With DFT-LDA, we obtain for orthorhombic ZrTi2Ir2RhIn3 (space group Amm2, no. 38) (remark: doubtful: the average over energy may be far from the value at the Fermi level itself, and can even change the other way) a D(E) averaged from about 0.4 eV below to about 0.4 eV above E_F of 0.604 states/eV per atom. With HSE, we obtain for hexagonal WMo2Te6 (space group P-6m2, no. 187) a calculated widest DOS gap near the Fermi level E_F of 1.236 eV and a calculated energy separation between the highest filled and lowest empty states of 1.236 eV. With r²SCAN, we obtain for the (100) facet of orthorhombic AgPSe (space group Pnma, no. 62) (18.4-Å-thick slab) a surface energy per unit area of 0.2 J/m^2. Calculations on a neutral Sb-on-Bi antisite (site 1 of 3) in Bi3SbSe3Te3 (space group Cm) (30-atom cell, from the pure elements) with r2SCAN+D3(BJ) yield a ΔE_f of 0.3 eV. Calculations on the (100) facet of tetragonal CaMgGe (space group P4/nmm, no. 129) (13.1-Å-thick slab) with BEEF-vdW yield an EA of 3.4 eV. Calculations on the (100) facet of orthorhombic PtSi2 (space group Pnnm, no. 58) (11.3-Å-thick slab) with r2SCAN+SOC yield a surface energy per unit area of 2.0 J/m^2. Calculations on monoclinic Sr4Cu2Al3 (space group C2/m, no. 12) with DFT-LDA yield a formation energy of -0.2 eV/atom. Calculations on the (11-20) surface of K2AgCoH6 (space group P-3m1) (8.4 Å film) with GGA-PBEsol yield a surface energy per unit area of 0.4 J/m^2.